Calculated properties

Formula  Space group  Case  Functional  Remark  Density of states within about 0.4 eV of the Fermi level [states/eV per atom]
Si2CGe  R3m  B substituting for C, 1 in 7  RPBE  -  0.193
MoO3  Pm-3m  -  DFT-PBEsol  doubtful  0.200
Hf2S  P63/mmc  Zr substituting for Hf, 1 in 16  DFT-PBE  -  0.434
monoclinic TiNbSiGe  Cm  substitutional scandium impurity at the titanium site (ScTi), substituted fraction x = 1/8  DFT-PBE  -  0.497
cubic SnGe  F$\bar{4}$3m  -  AM05  -  0.056
rhombohedral WTi$_3$C$_4$  R$\bar{3}$m  -  DFT-PBE  -  0.286
monoclinic SnPt$_2$Se$_6$  C2/m  substitutional bromine impurity at the selenium site (BrSe) (next to 3 Pt), substituted fraction x = 1/18  PBE+D3(BJ)  doubtful  0.188
tetragonal WGeSi  I4mm  neutral germanium antisite on the tungsten site (GeW), simulation box of 27 atoms  DFT-PBE  -  0.246